Calculations on a surface Si atom (bonded to H and 3 Si; 1.2 Å below the adsorbate-free surface's top heavy atom) beside reacted HF (split into F (on Si) and H (on Si)) on bare Si(111), with adatoms and rest atoms (2×2) (coverage 0.65 per nm²) with r2SCAN ΔSCF on r2SCAN+rVV10 geometries (remark: the real surface's full reconstruction is left out; other products may be lower) yield a Si 2p3/2 core ionization energy (relative to the vacuum level of the surface with no adsorbate, calibrated using one experimental peak) of 104.12 eV, a Si 2p3/2 core-level shift with respect to the substrate line of 0.04 eV, an initial-state part of BE(Si 2p3/2) − BE(substrate Si 2p3/2) of -0.19 eV and a final-state component of the Si 2p3/2 CLS (referenced to the substrate line) of 0.23 eV.
Calculations on a Si atom (in Cl3Si; bonded to 3 Cl, and to Ge of the surface) of reacted SiCl4 (split into Cl3Si (on Ge) and Cl (on Si)) on bare Si0.5Ge0.5(100) slab with surface dimers buckled in a p(2 × 2) pattern (coverage 0.82 per nm²) with r2SCAN ΔSCF on r2SCAN+rVV10 geometries (remark: its lab check passed, but had no case like this; one random arrangement of the alloy; other products may be lower) yield a Si 2p3/2 core ionization energy (relative to the vacuum level of the surface with no adsorbate, calibrated using one experimental peak) of 107.29 eV, a Si 2p3/2 core-level shift with respect to the substrate line of 3.08 eV, an initial-state part of BE(Si 2p3/2) − BE(substrate Si 2p3/2) of 2.11 eV and a final-state component of the Si 2p3/2 CLS (referenced to the substrate line) of 0.97 eV.